When BeSnAs2 (space group R3m, #160) is calculated with SCAN (remark: doubtful: it includes the strain energy of another functional's geometry), the formation energy is -0.14 eV per atom.
In experiments on LiC6 (P6/mmm), the band gap is 0 eV (a metal, no gap). When lithium-intercalated graphite (LiC6) is calculated with optB88-vdW, the theoretical band-gap energy is 0.00 eV.